Calculated properties

Compound, Symmetry, System, lab value, Method, Bulk modulus [GPa]
NbIr, P4/mmm, on the r2SCAN structure, bulk modulus 301 GPa (CuAu type), RPA, 277